DFT results

formula	symmetry	case	method	result
MnLiGeF<sub>7</sub>	Pnn2	-	r2SCAN+rVV10	formation enthalpy -2.88 eV atom⁻¹
Rh<sub>3</sub>Mg<sub>5</sub>Sb	Fmm2	-	DFT (r2SCAN)	crystal density 5.80 g/cm^3; ΔE vs. competing phases 46 meV/atom; crystal binding energy relative to isolated atoms 3.51 eV atom⁻¹; D(E<sub>F</sub>) 0.52 per eV per atom
Lu2BiO4I	P4/nmm	-	DFT (PBE)	formation enthalpy -2.44 eV atom⁻¹
CrCs<sub>2</sub>I<sub>3</sub>Br	Fmm2	-	r2SCAN+U	magnetic moment 0.00 μB per atom
NbNi<sub>2</sub>Li<sub>5</sub>O<sub>8</sub>	P2	-	DFT (r2SCAN)	V/N 8.8 Å^3/atom
ZnNaP	P4/nmm	-	LAK	magnetic moment 0.00 μB per atom
Eu2Ti2O5S2	I4/mmm	-	DFT (r2SCAN)	formation enthalpy -2.92 eV atom⁻¹
Ta3Co2B3Te	C2/m	double counting: fixed, kelvin: 600	PBEsol+DMFT at 600 K with a fixed double counting	percentage of magnetic-ion-derived states at the poorer edge of the DMFT gap E<sub>g</sub>, reported as 0 if E<sub>g</sub> is zero or set by a wide band 0.0 %